First-principles data

crystal; case; functional; remark; result
ligand substitution in aqueous medium ([WO₂(OH)₂(H₂O)₂] + C₆H₈O₇ ⇄ [WO(C₆H₆O₇)(OH)₂] + 3 H₂O); ligand, in any protonation state: citrate; LC-ωPBE-D3(BJ)/SMD//B3LYP-D4 with no outer waters; not checked against measurements, and ωB97M-V/SMD's mean absolute error on binding constants is 8.1 log units; log10 of the equilibrium constant at 25 °C 9.7
surface reaction AlH(ads) → Al(ads) + H(ads) on Cu(111); -; optB88-vdW//rev-vdW-DF2; this method puts whole depositions too far uphill; reaction energy (each species adsorbed separately) 0.29 eV